Computed values

Compound; Symmetry; Functional; Zero-point renormalization of the band gap at fixed lattice parameters (r2SCAN phonons) [meV]; Electron–phonon band gap shift at 300 K from r2SCAN phonons, excluding thermal expansion [meV]
Ca2CdN2; I4/mmm; r²SCAN's harmonic phonons; -151; -173
CdZn3S4; I-42m; r²SCAN's harmonic phonons; -97; -172
wurtzite gallium mononitride; P63mc, No. 186; r²SCAN's harmonic phonons; -186; -237